* magnesium titanate (100) surface [P-1], 10.0 Å thin film: HSE06 surface energy per unit area 0.8 J/m^2
* GaScY (100) surface [P4/nmm], 12.7 Å thin film: HSE06 (remark: doubtful: it includes the strain energy of another functional's geometry) surface energy per unit area 1.3 J/m^2
* Ca<sub>3</sub>In<sub>4</sub>Mg (110) surface [P4/mmm], 5.3 Å thin film: r2SCAN (remark: doubtful: the cells may differ in a second way, such as a distortion that only some of them made, so their differences needn't come from the stated change) surface energy per unit area 0.6 J/m^2
* AlNOZn (100) surface [Pca2<sub>1</sub>], 5.5 Å thin film: LDA (remark: doubtful: it includes the strain energy of another functional's geometry) surface energy per unit area 1.5 J/m^2
* ordered Mg<sub>0.25</sub>Cd<sub>0.75</sub>S<sub>0.25</sub>Se<sub>0.75</sub> (010) surface [Cm], 4.2 Å thin film: PBEsol surface energy per unit area 0.3 J/m^2
* CoFe<sub>3</sub>MnNi (110) surface [P4mm], 6.9 Å thin film: MACE-MPA-0 (machine-learned potential) surface energy per unit area 2.5 J/m^2
* As<sub>3</sub>GaIn<sub>2</sub> (100) surface [Cmc2<sub>1</sub>], 4.1 Å thin film: rev-vdW-DF2 (remark: doubtful: it includes the strain energy of another functional's geometry) surface energy per unit area 0.5 J/m^2
* In3Al2N4As [R3m], (11-20) surface, 5.3 Å film: r2SCAN surface energy per unit area 1.1 J/m^2
* TiV (001) surface [P4/nmm], 6.4 Å thin film: r2SCAN surface energy per unit area 1.5 J/m^2
* GaMg<sub>3</sub> (10-11) surface [R-3m], 10.4 Å thin film: r²SCAN+D3(BJ)-ATM+SOC (remark: doubtful: it includes the strain energy of another functional's geometry) surface energy per unit area 0.8 J/m^2
* CaCuAs [P-6m2], (11-20) surface, 4.1 Å film: mBEEF (remark: doubtful: it includes the strain energy of another functional's geometry) surface energy per unit area 0.9 J/m^2
* Sc6Rh5Ge [Immm], (001) surface, 6.8 Å film: LDA (remark: doubtful: it includes the strain energy of another functional's geometry) surface energy per unit area 1.9 J/m^2